DFT results

At the DFT (PBE) level, an ultrathin sheet of ordered GeTe0.25Se0.75 shows an E_mix (reference: GeSe and GeTe sheets of the same type) of 8.388 meV per atom.